Computed values

Q: What does r²SCAN+D4 give for a 2D sheet of BiSbTe3 (#166) (3-layer)?
A: The me* is 0.10 m_0.

Task: estimate the TPSS result for LaLuTaNbO8 (P2).
Answer: me* 2.52 m_0

Q: What does PBE give for Li4ZnCd3P4 (#215)?
A: The me* is 0.09 m_0.

Task: estimate the r2SCAN result for BaPbHfZrO6 (#47) (remark: doubtful).
Answer: me* 0.67 m_0

Task: estimate the LDA result for potassium yttrium tetrafluoride (#166).
Answer: me* 0.56 m_0

Task: estimate the PBEsol result for TaNb3O10 (Pm).
Answer: me* 1.12 m_0

Task: estimate the vdW-DF2 result for Pb2CaWO6 (#87).
Answer: me* 0.89 m_0

Task: estimate the LDA result for a 2D sheet of 2H-gallium(II) sulfide (1L) (remark: doubtful).
Answer: me* 0.21 m_0